1. Ga6NP5 (space group P3m1), +0.5% biaxial strain in the (0001) plane: GGA-PBEsol strain energy Es 0.403 meV/atom, average in-plane stress (tensile positive) 0.987 GPa